{"compound": "amorphous SiO2 surface with an OH density of 4.1 nm⁻²", "system": "tricarbonyl(trimethylenemethane)ruthenium adsorbed on a full inhibitor layer of (dimethylamino)trimethylsilane (bound by SiMe3(NMe2) + H* → SiC3H9* + C2H7N; 2.8 per nm²), lateral cell area 1.45 nm², under 10 Pa of gas", "method": "transition-state theory on ωB97M-V//r²SCAN+rVV10", "remark": "not checked against measurements; one patch of a glass that a learned potential made; the slab has a lower form; with estimated vibrations", "log10 of the equilibrium fractional coverage by the intact molecule, ignoring reactions (250 °C)": -8.8}